Crystal & Space group & Functional & Remark & Energy of mixing from Ga2PSb and Al2PSb in the Pmn21 structure [meV/atom] \\
\hline
AlGaPSb & Pm & HSE06 hybrid DFT & doubtful: it includes the strain energy of another functional's geometry & 1.920 \\
Al₃GaP₂Sb₂ & No. 6 & SCAN & doubtful: it includes the strain energy of another functional's geometry & 19.37 \\